MgCd2S2Se (space group P3m1) by PBEsol => theoretical widest gap near the Fermi level 0.985 eV, theoretical gap between filled and empty levels 0.985 eV
ordered Ta0.5Nb0.5C (space group P4/mmm), Hf substituting for Nb (Hf_Nb), 1/8 substitution by PBEsol => density of states within about 0.4 eV of the Fermi level 0.325 states/eV per atom
Na3SbO4 (space group P-43n), Sn substituting for Sb, 1 in 4 by PET-OMat-S (machine-learned potential) => substitution energy 1.94 eV
CoCuGa3 (space group P3m1), (11-20) surface, 6.2 Å film by PBEsol => work function 4.80 eV
(001)-oriented rutile hafnium oxide surface (space group P42/mnm), 6.4 Å thick film by PBEsol => ionization potential 6.49 eV
ScGa2AlN4 (space group P3m1), Mg substituting for Sc, 1 in 4 by PBEsol (remark: doubtful: the moment doesn't fit the electron count, so bands are partly filled on this k-mesh) => net spin moment of the cell 0.747 μB, largest spin moment on one atom 0.099 μB
TiSi (titanium monosilicide) (space group Cmmm), (100) surface, 9.1 Å thick film by PBE => work function 3.87 eV
GaSe (space group P-6m2), sheet, 4 layers by PBE+D3(BJ) => electron affinity 4.06 eV [experiment: GaSe (phase not stated): electron affinity 3.35 eV]
ordered InSe0.5S0.5 (space group R3m), 2D slab, 1L nanosheet by PBE+D3(BJ) (remark: doubtful) => ionization potential 6.09 eV
Na3N (sodium nitride) (space group P6/mmm) by SCAN => density of states within about 0.4 eV of the Fermi level 0.113 states/eV per atom
MgPbO2 (space group P4/nmm), neutral antisite Pb on the Mg sublattice (Pb_Mg), 32 atoms per supercell, pure elements as reference by r2SCAN (remark: doubtful: it includes the strain energy of another functional's geometry) => defect formation energy 4.42 eV
ordered In0.5Al0.125Ga0.375S0.25Se0.75 (space group P3m1) by PBE+D3(BJ) (remark: doubtful: the cell and its end members may not have kept one structure) => energy of mixing from In2Ga2SSe3 and In2Al2SSe3 in the P3m1 structure -4.388 meV/atom